Computed values

compound & symmetry & system & method & result \\
\hline
orthorhombic Sn4S3Te & Cmmm & - & PET-MAD-S 1.6 (machine-learned potential) & cell volume per atom 26.7 Å³ per atom \\
cubic CrRh3 & Pm-3m & +1.2% [111] uniaxial strain & r2SCAN & cell volume per atom 13.7 Å³ per atom \\
trigonal Sc2Te & P-3m1 & - & vdW-DF-C09 & density of electronic states g(E) within roughly 0.2 eV on either side of the Fermi level 1.107 states/eV per atom \\
tetragonal TiCo3Al2 & P4/mmm & - & PBEsol & theoretical band gap 0.00 eV \\